Simulation summary

ordered Mg0.5Hg0.5Te (space group R3m)
functional: HSEsol
electronic dielectric constant: 7.77
lowest optical phonon frequency at Γ: 29 cm^-1
maximum zone-center phonon frequency with LO-TO splitting: 274 cm^-1

CuIn2Se3I (space group Cm)
functional: r²SCAN
bulk modulus: 33 GPa